DFT results

orthorhombic Sc3Al2N5 (Immm), shear strain of +4.5% between the [100] and [001] directions by PET-OMat-S (machine-learned potential) → strain energy Es 6.385 meV per atom, stress in shear 4.441 GPa